Within HSE06, interstitial O near the interface of amorphous HfO2 on amorphous SiO2 (6.0 Å into the amorphous HfO2 from interface 1, bonded to 2 O at charge +2, bonded to 3 Hf at charge -2) (remark: one site in one model; includes a wider rearrangement of the stack; the defect moves or rebonds away from this site; not converged with the cell's size; its depth differs with its charge; this method missed its lab check) is found to have a trap energy ET − EV for the 0/-2 transition, with respect to the a-HfO2 valence band of 1.47 eV, a trap level (0/-2) below EC of a-HfO2 of 4.08 eV, a trap energy ET − EV for the 0/-2 transition, with respect to the a-SiO2 valence band of 2.20 eV and a trap level (0/-2) below EC of a-SiO2 of 5.27 eV.